DFT results

Task: estimate the MS2 result for a neutral Al vacancy (site 2 of 2) in GaAl3As4 [I-42m] (32-atom cell).
Answer: computed electronic gap between occupied and empty levels 0.000 eV

Task: estimate the r²SCAN+D3(BJ) result for Sb substituting for Se (site 1 of 4) in Ti2NbMoSe8 [P1] (1 in 32).
Answer: electronic density of states near the Fermi level (within about 0.4 eV) 0.496 states/eV per atom

Q: What does v2-sregTM give for the (0001) facet of Pt2In3 [P-3m1] (film thickness 5.5 Å) (remark: doubtful)?
A: The vacuum work function is 4.30 eV.

Task: estimate the HSE12 result for the (100) surface of LuScO3 [Pnma] (5.6 Å film).
Answer: electron affinity 2.24 eV

Task: estimate the PBEsol result for ScZr7 [Immm].
Answer: elastic Debye temperature θD 307.3 K

Task: estimate the PBEsol result for the (001) facet of La5Ga2 [C2/c] (film thickness 4.3 Å).
Answer: electronic density of states near the Fermi level (within about 0.2 eV) 1.403 states/eV per atom

Task: estimate the HSE06 result for a Re dopant on a Mn site (Re_Mn) in MnAl [Pm-3m] (site fraction 1/16).
Answer: electronic density of states near the Fermi level (within about 0.4 eV) 0.320 states/eV per atom, spin polarization near the Fermi level -34.76 %, net μ_spin per cell 53.88 μ_B and largest atomic spin magnetic moment 3.929 μ_B

Task: estimate the WC result for the (100) facet of RhPt3 [I4/mmm] (film thickness 9.7 Å).
Answer: electronic density of states near the Fermi level (within about 0.2 eV) 1.881 states/eV per atom

Q: What does r2SCAN give for the (110) surface of V2Pt [I4/mmm] (9.3 Å film)?
A: The computed band gap is 0.00 eV.

Q: What does PBEsol give for GeSi2 [P21/m]?
A: The enthalpy of formation is 0.01 eV per atom.

Q: What does v2-sregTM give for a neutral Hf vacancy in Hf2PdH2 [I4/mmm] (25-atom cell)?
A: The electronic density of states near the Fermi level (within about 0.4 eV) is 0.525 states/eV per atom.

Q: What does GW (G0W0 from r²SCAN) give for Hf3Zr3S2Se10 [Cm]?
A: The computed band gap is 1.29 eV.

Q: What does vdW-DF2 give for a neutral vacancy on the In sublattice (V_In) (site 2 of 3) in In3Ga4AlAs8 [Cm] (pure-element reservoirs, 32-atom supercell) (remark: doubtful: it includes the strain energy of another functional's geometry)?
A: The defect formation energy is 1.39 eV.

Task: estimate the HSE06 result for the (110) facet of TiGeO4 [C2/m] (film thickness 10.5 Å).
Answer: E_surf 0.65 J/m²

Q: What does PBEsol give for HfFePdAl [I-4m2]?
A: The electronic density of states near the Fermi level (within about 0.4 eV) is 0.565 states/eV per atom and the largest atomic spin magnetic moment is 1.152 μ_B.

Task: estimate the PBEsol result for the (100) facet of GaAl2BN4 [I-4] (film thickness 4.2 Å).
Answer: electron affinity 3.84 eV

Task: estimate the PBEsol result for Hf2ZrTiN4 [R-3m].
Answer: frequency of the lowest Γ-point optical mode (negative values denote imaginary frequencies) 93.96 cm-1

Q: What does PBEsol give for the (100) surface of BaIrGe [P4/nmm] (4.2 Å film)?
A: The E_surf is 0.89 J/m².

Task: estimate the r2SCAN result for the (110) facet of TiTcCoSn [F-43m] (film thickness 8.7 Å).
Answer: vacuum work function 4.35 eV

Task: estimate the r2SCAN result for a Se dopant on a P site (Se_P) in Rh4SiP [R-3m] (site fraction 1/4).
Answer: electronic density of states near the Fermi level (within about 0.4 eV) 0.463 states/eV per atom

Task: estimate the r2SCAN result for Ge substituting for Ga in AuZn4Ga [P4/mmm] (1 in 4).
Answer: electronic density of states near the Fermi level (within about 0.4 eV) 0.234 states/eV per atom

Task: estimate the HSE06 result for FrLiMgTe2 [I-4m2].
Answer: enthalpy of formation -1.20 eV per atom

Task: estimate the vdW-DF3-opt1 result for the (010) surface of Cs2Cu2SSe [Amm2] (10.7 Å film) (remark: doubtful: it includes the strain energy of another functional's geometry).
Answer: E_surf 0.31 J/m²

Q: What does r²SCAN+SOC give for the (101) facet of CuSn4 [P4/nbm] (film thickness 4.3 Å)?
A: The E_surf is 0.39 J/m².

Q: What does HSE06 give for CoRuP2 [P21/m]?
A: The computed band gap is 0.00 eV.

Task: estimate the HSE12s+SOC result for the (100) facet of Nb2In5 [P4/mbm] (film thickness 5.0 Å) (remark: doubtful: it includes the strain energy of another functional's geometry).
Answer: E_surf 1.23 J/m²

Task: estimate the HSE06 result for the (100) surface of SrO2 [Immm] (14.7 Å film).
Answer: computed minimum vertical band gap 3.405 eV

Task: estimate the TM result for a neutral N interstitial in Ba2Pd3In [R-3m] (24-atom cell).
Answer: electronic density of states near the Fermi level (within about 0.4 eV) 0.491 states/eV per atom

Q: What does r2SCAN give for a Nb dopant on a W site (Nb_W) in W3Ag [Pm-3m] (site fraction 1/24)?
A: The electronic density of states near the Fermi level (within about 0.4 eV) is 0.571 states/eV per atom.

Task: estimate the PBEsol result for a neutral O interstitial in K2TaSnO6 [Fm-3m] (30-atom cell, from the pure elements).
Answer: defect formation energy 1.57 eV

Task: estimate the rVV10 result for RuTlOCl4 [C2/m] (remark: without LO-TO splitting).
Answer: highest phonon wavenumber at q = 0 (without LO–TO splitting) 685 cm-1

Q: What does r²SCAN+rVV10 give for a sheet of CoS2O6F2 [P-3] (number of layers: 2)?
A: The average electron effective mass is 6.84 m₀.